First-principles data

Ba₂SnPbRh₂Ge₄ (No. 38) / HSE06 / formation enthalpy: -0.59 eV atom⁻¹
YSeF (P-6m2) / SevenNet-0 (machine-learned potential) / formation enthalpy: -2.81 eV atom⁻¹